YLi2NaSb2 in P-3m1
functional: r²SCAN
closest Li–Sb contact distance: 2.76 Å
closest Na–Li contact distance: 2.93 Å
closest Y–Sb contact distance: 3.20 Å